DFT results

Crystal & Case & Functional & Remark & Result \\
\hline
bare Ge(100), with buckled dimers (p(2×2)) & surface Ge atom (bonded to 3 Ge, and to Hf of the adsorbate; 0.3 Å below the adsorbate-free surface's top heavy atom) beside the adsorbed product of the step Hf(NMe2)4 → Hf(NMe2)3* + NMe2*, coverage 0.78 per nm² & r²SCAN ΔSCF on r²SCAN+rVV10 geometries & its lab check passed, but had no case like this; a 3p hole stands in for the 3d one; the product may have lower forms & germanium 3d5/2 ionisation energy referred to the adsorbate-free surface's vacuum level after calibration against a single measured line 33.45 eV; Ge 3d5/2 binding energy shift relative to the substrate peak -0.35 eV; ΔBE_initial(Ge 3d5/2) vs. substrate peak -0.33 eV; final-state contribution to the Ge 3d5/2 core-level shift relative to the substrate peak -0.02 eV \\
Si$_{0.5}$Ge$_{0.5}$(100)-(2×1) slab whose dimer atoms each carry one H & surface Ge atom (bonded to 2 H and 2 Ge; 0.1 Å above the adsorbate-free surface's top heavy atom) beside intact adsorbed O3, coverage 0.82 per nm² & PBEsol ΔSCF on r²SCAN+rVV10 geometries & one random arrangement of the alloy; a 3p hole stands in for the 3d one; at best metastable, as a reacted form is lower; a bond of the surface opens & germanium 3d5/2 ionisation energy referred to the adsorbate-free surface's vacuum level after calibration against a single measured line 34.07 eV; Ge 3d5/2 binding energy shift relative to the substrate peak 0.39 eV \\